DFT results

transition-state theory on optB88-vdW//r2SCAN+rVV10 (no better than guessing on published processes) run on clean molybdenum (110) versus OH-terminated amorphous SiO2 (4.1 OH/nm²), initial uptake of MoOCl4 after the inhibitor butanal (100 Pa; a layer with a one-molecule gap in each cell wherever it stays), p_precursor = 10 Pa (remark: r2SCAN+rVV10 missed its lab check on sticking probabilities; first steps on ideal surfaces, not a film's selectivity; one patch of a glass that a learned potential made; the limits are for a further step that takes 1 s or no time; the slab has a lower form; this approach missed its lab check on selectivity; uptake on Mo(110) is rough) finished: lower bound on log10 of the ratio of uptake rates, Mo(110) to SiO2, at 400 °C = -2.6, lower bound on log10 of the ratio of uptake rates, Mo(110) to SiO2, at 550 °C = -4.4, upper limit of the log10 uptake-rate ratio Mo(110)/SiO2 at 400 °C = 1.9, upper limit of the log10 uptake-rate ratio Mo(110)/SiO2 at 550 °C = 2.4